Computed values

Q: What does DFT-r2SCAN give for AgPt (Pmmn)?
A: The density of states at the Fermi level with spin-orbit coupling is 0.41 per eV per atom.